First-principles data

MoGeSi (#11) (ε_[100] = +1%, uniaxial) was studied in PET-OMat-S (machine-learned potential), where its volume equals 15.3 Å³/atom. Within r²SCAN+rVV10, Zr₂TiN₃ (#10) is found to have a calculated band gap of 0.00 eV.